First-principles data

## Sc3Zr2 (C2/c)
r2SCAN results
interband ε2 at 0.5 eV: 64
interband ε2 at 0.75 eV: 34
interband ε2 at 1 eV: 29
interband ε2 at 1.25 eV: 26
interband ε2 at 1.5 eV: 23
interband ε2 at 2 eV: 25

## HfGe2O6 (C2/c)
r2SCAN results
effective hole mass along the crystallographic c axis: 1.9 m_0
hole eff. mass (b direction): 3.3 m_0

## MgZrZnIn (Pmmm)
r2SCAN results
mean Bader charge on magnesium atoms: 1.47 e
mean Bader charge on zirconium atoms: 0.93 e
mean Bader charge on zinc atoms: -1.09 e
mean Bader charge on indium atoms: -1.32 e

## (NH4)2MoF6 (P-3m1)
r²SCAN+U+rVV10 results
theoretical bandgap energy: 1.80 eV

## Rh5Pt4Ga4 (I4/m)
r2SCAN results
volume-normalised absorption cross-section of a small spherical particle in water over 400–700 nm: 14 μm²/μm³
volume-normalised absorption cross-section of a small spherical particle in water over 700–1350 nm: 3.7 μm²/μm³

## C13H10Cl2O3 (P-1)
r²SCAN+rVV10 results
density-of-states mass of conduction electrons: 8.0 m_0
Nc at room temperature: 5.6e+20 cm⁻³
spacing of the two lowest CBs: 0.03 eV
mh: 5.3 m_0
m*_DOS,h: 6.8 m_0
hole effective density of states (Nv) at room temperature: 4.5e+20 cm⁻³

## Ba2GdCl7 (P21/c)
HSE06 results
theoretical bandgap energy: 5.97 eV

## Ag2AsTeS4 (P1)
r²SCAN+rVV10 results
B0: 29 GPa